CCSD(T)//PBE0-D3(BJ) gives the gas-phase reaction AlMe2(NEtMe) → AlHMe2 + MeN=CHMe (remark: not checked against measurements) an enthalpy of reaction at 298 K of 167.9 kJ mol⁻¹. rev-vdW-DF2 predicts that HCN adsorbed on Si-terminated PtSi(011) (axes b < a < c) has a minimum adsorbate–surface C–Si distance of 2.02 Å, a minimum adsorbate–surface N–Si distance of 1.81 Å, a r(C–H) within the adsorbate of 1.10 Å and a r(C–N) within the adsorbate of 1.28 Å. a collision-limit estimate on PBE0-D3(BJ) gives the gas-phase reaction TaCl4Br → TaCl3Br + Cl (remark: not checked against measurements) a log10 of an upper bound on the high-pressure rate constant in s⁻¹ at 200 °C of -21.0, a log10 of an upper bound on the high-pressure rate constant in s⁻¹ at 300 °C of -14.3 and a log10 of an upper bound on the high-pressure rate constant in s⁻¹ at 400 °C of -9.6. r²SCAN-D4//PBE0-D3(BJ) predicts that the gas-phase reaction ZnH(iBu) → ZnH2 + Me2C=CH2 (remark: not checked against measurements) has an enthalpy of reaction at 298 K of 90.9 kJ mol⁻¹.